With r2SCAN, we obtain for SnPbSi4Ge6 [Pm] an enthalpy of mixing ΔH_mix from the Pmn21 end members SnSi2Ge3 and PbSi2Ge3 of 0.805 meV atom⁻¹.